PBEsol on HSE06 bands + spin-orbit coupling run on hexagonal cadmium selenide, -1% biaxial strain in the (10-10) plane finished: 300 K electron mobility averaged over x, y and z = 734.6 cm2/V·s, average electron mobility in the strained plane at room temperature = 729.1 cm2/V·s, electron drift mobility at room temperature, perpendicular to the strain plane = 745.5 cm2/V·s, hole mobility at room temperature averaged over x, y and z = 44.25 cm2/V·s, μ_h (strain-plane average, 300 K) = 50.04 cm2/V·s, hole mobility μ_h normal to the plane of strain at room temperature = 32.67 cm2/V·s [lab value: unstrained CdSe (P63mc): hole mobility 50 cm²/(V s) (300 K); unstrained CdSe (hexagonal (α), P63mc): electron mobility 650 cm²/(V s)]
PBEsol on HSE06 bands + spin-orbit coupling run on ScInN2 (space group Pmn21) finished: 300 K electron mobility averaged over x, y and z = 529.3 cm2/V·s, hole mobility at room temperature averaged over x, y and z = 24.82 cm2/V·s
PBEsol on HSE06 bands + spin-orbit coupling run on orthorhombic ZnBeSeTe (space group Pmm2), +1.5% uniaxial strain along [001] finished: 300 K electron mobility averaged over x, y and z = 376.7 cm2/V·s, longitudinal electron mobility (parallel to stress, 300 K) = 368.4 cm2/V·s, μ_n (⊥ stress, avg., 300 K) = 380.8 cm2/V·s, hole mobility at room temperature averaged over x, y and z = 194.1 cm2/V·s, longitudinal hole mobility μ_h (along the stress, T = 300 K) = 141.8 cm2/V·s, mean transverse hole mobility μ_h (⊥ loading axis, T = 300 K) = 220.3 cm2/V·s
PBEsol on HSE06 bands + spin-orbit coupling run on orthorhombic TlMgLiO3 (space group Imm2) finished: 300 K electron mobility averaged over x, y and z = 174.5 cm2/V·s
PBEsol on HSE06 bands + spin-orbit coupling run on rhombohedral AlIn2ScN4 (space group R3m) finished: 300 K electron mobility averaged over x, y and z = 339.5 cm2/V·s, electron mobility in the ab plane at room temperature = 336.5 cm2/V·s, μ_n (∥ c, T = 300 K) = 345.4 cm2/V·s, hole mobility at room temperature averaged over x, y and z = 49.15 cm2/V·s, μ_h in the basal plane at room temperature = 42.82 cm2/V·s, hole mobility μ_h along [001] at room temperature = 61.80 cm2/V·s
PBEsol on HSE06 bands + spin-orbit coupling run on ZrGeO4 (space group Cmmm), -1.5% biaxial strain in the (010) plane finished: 300 K electron mobility averaged over x, y and z = 158.0 cm2/V·s, average electron mobility in the strained plane at room temperature = 190.3 cm2/V·s, electron drift mobility at room temperature, perpendicular to the strain plane = 93.40 cm2/V·s
PBEsol on HSE06 bands + spin-orbit coupling run on YN (space group P63/mmc), +1.5% shear strain between [1-100] and [11-20] finished: 300 K electron mobility averaged over x, y and z = 156.3 cm2/V·s, hole mobility at room temperature averaged over x, y and z = 134.1 cm2/V·s [lab value: YN (Fm-3m): electron mobility 10.4 cm²/(V s) (film, 7.7e+19 carriers per cm³, 298 K, Hall mobility)]
PBEsol on HSE06 bands + spin-orbit coupling run on 3R-molybdenum ditelluride, at 1.5 GPa (remark: doubtful) finished: 300 K electron mobility averaged over x, y and z = 141.8 cm2/V·s, electron mobility in the ab plane at room temperature = 124.6 cm2/V·s, μ_n (∥ c, T = 300 K) = 176.3 cm2/V·s, hole mobility μ_h along [001] at room temperature = 28.65 cm2/V·s
PBEsol on HSE06 bands + spin-orbit coupling run on YTeH (space group P-6m2), -2.4% uniaxial strain along [0001] finished: 300 K electron mobility averaged over x, y and z = 640.9 cm2/V·s, longitudinal electron mobility (parallel to stress, 300 K) = 277.7 cm2/V·s, μ_n (⊥ stress, avg., 300 K) = 822.4 cm2/V·s, hole mobility at room temperature averaged over x, y and z = 734.8 cm2/V·s, longitudinal hole mobility μ_h (along the stress, T = 300 K) = 248.6 cm2/V·s, mean transverse hole mobility μ_h (⊥ loading axis, T = 300 K) = 977.9 cm2/V·s
PBEsol on HSE06 bands + spin-orbit coupling run on tetragonal AlB2N2P (space group I-4m2), +3% uniaxial strain along [001] finished: 300 K electron mobility averaged over x, y and z = 342.8 cm2/V·s, longitudinal electron mobility (parallel to stress, 300 K) = 89.30 cm2/V·s, μ_n (⊥ stress, avg., 300 K) = 469.5 cm2/V·s, hole mobility at room temperature averaged over x, y and z = 134.1 cm2/V·s, longitudinal hole mobility μ_h (along the stress, T = 300 K) = 61.32 cm2/V·s, mean transverse hole mobility μ_h (⊥ loading axis, T = 300 K) = 170.6 cm2/V·s
PBEsol on HSE06 bands + spin-orbit coupling run on rhombohedral SnRbSb (space group R3m) finished: 300 K electron mobility averaged over x, y and z = 2617 cm2/V·s, electron mobility in the ab plane at room temperature = 3171 cm2/V·s, μ_n (∥ c, T = 300 K) = 1510 cm2/V·s, hole mobility at room temperature averaged over x, y and z = 332.4 cm2/V·s, μ_h in the basal plane at room temperature = 208.3 cm2/V·s, hole mobility μ_h along [001] at room temperature = 580.8 cm2/V·s
PBEsol on HSE06 bands + spin-orbit coupling run on monoclinic GeSi3C3Sn (space group Cm), +1% biaxial strain in the (010) plane finished: 300 K electron mobility averaged over x, y and z = 1877 cm2/V·s, average electron mobility in the strained plane at room temperature = 1986 cm2/V·s, electron drift mobility at room temperature, perpendicular to the strain plane = 1660 cm2/V·s, hole mobility at room temperature averaged over x, y and z = 562.1 cm2/V·s, μ_h (strain-plane average, 300 K) = 820.0 cm2/V·s
PBEsol on HSE06 bands + spin-orbit coupling run on tetragonal ordered Mg0.5Zn0.5O (space group P4/nmm) finished: 300 K electron mobility averaged over x, y and z = 263.4 cm2/V·s, electron mobility in the ab plane at room temperature = 268.0 cm2/V·s, μ_n (∥ c, T = 300 K) = 254.4 cm2/V·s, average electron mobility in the strained plane at room temperature = 268.0 cm2/V·s, electron drift mobility at room temperature, perpendicular to the strain plane = 254.4 cm2/V·s
PBEsol on HSE06 bands + spin-orbit coupling run on tetragonal ZnCdMg2O4 (space group P4mm), -1.5% biaxial strain in the (001) plane finished: 300 K electron mobility averaged over x, y and z = 127.6 cm2/V·s, average electron mobility in the strained plane at room temperature = 145.1 cm2/V·s, electron drift mobility at room temperature, perpendicular to the strain plane = 92.50 cm2/V·s
PBEsol on HSE06 bands + spin-orbit coupling run on InSbS4 (space group I-4) finished: 300 K electron mobility averaged over x, y and z = 66.26 cm2/V·s, electron mobility in the ab plane at room temperature = 68.71 cm2/V·s, μ_n (∥ c, T = 300 K) = 61.35 cm2/V·s
PBEsol on HSE06 bands + spin-orbit coupling run on trigonal AlIn2As3 (space group P3m1) finished: 300 K electron mobility averaged over x, y and z = 6566 cm2/V·s, electron mobility in the ab plane at room temperature = 6717 cm2/V·s, μ_n (∥ c, T = 300 K) = 6263 cm2/V·s, hole mobility at room temperature averaged over x, y and z = 400.0 cm2/V·s, μ_h in the basal plane at room temperature = 541.5 cm2/V·s, hole mobility μ_h along [001] at room temperature = 116.9 cm2/V·s